Calculated properties

When a vanadium-on-Mo substitution in trimolybdenum silicide (space group Pm3̄n) (chemical-potential range limited by precipitation of the pure elements or by vacancies forming spontaneously, without other compounds as competing phases) is calculated with r2SCAN meta-GGA (remark: not checked against measurements), the solution energy (Mo-rich, V from bulk V) is -0.58 eV and the solution energy (Si-rich, V from bulk V) is -1.02 eV. When C bound to the N vacancy in titanium nitride (space group Fm3̄m) (relative to the defect-free crystal, C adjacent to 6 Ti, CH₄ as C source and H₂ as by-product, pure N as reservoir for the removed N) is calculated with PBEsol on rescaled r²SCAN geometries (remark: not checked against measurements), the solution energy (without zero-point energy) is 3.12 eV and the solution energy (with zero-point energy from r2SCAN) is 2.59 eV. When an Co atom inserted into amorphous Hf₂Si₂O₅N₂ (in charge state +1, EF = (E_VBM + E_CBM)/2, averaged over the most favourable site per cell) is calculated with r²SCAN+rVV10 on r²SCAN geometries (remark: not checked against measurements; a learned potential made the glass), the solution energy (against bulk Co) is 1.28 eV and the solution energy (against a free Co atom) is -3.61 eV. When an additional Tl atom in porous low-k organosilicate (SiCOH) containing two CH3 groups for every three Si (in charge state +1, EF = (E_VBM + E_CBM)/2, averaged over the most favourable site per cell) is calculated with r2SCAN meta-GGA (remark: not checked against measurements; the glass is a bond-switching model), the solution energy (against bulk Tl) is 0.49 eV and the solution energy (against a free Tl atom) is -1.59 eV.